DFT results

crystal & system & functional & remark & nuclear quadrupole coupling constant C_Q of ⁷¹Ga [MHz] \\
\hline
a-InGaZnO$_4$ obtained at a quenching rate of 270 K ps⁻¹ & Ga atom (bonded to 5 O; to 4 O without the defect; 2.69 Å from the defect) at an O vacancy (charge 0; the missing O was bonded to 1 Ga and 2 Zn; nearest metals Ga at 1.5 Å, Zn at 1.7 Å, Zn at 1.9 Å, Ga at 2.7 Å and Ga at 2.7 Å) & HSE06 on r2SCAN geometries & such values missed their lab check; a learned potential made the glass; includes a lasting rearrangement of the glass & -26.3 \\